La8RhCu2 (C2/m) / r2SCAN / C46: 5.2 GPa
Fe3Pt (I4/mmm) / r2SCAN / magnitude of the Pt spin magnetic moment with spin-orbit coupling: 0.44 μ_B / total spin moment (SOC included): 9.25 μB per formula unit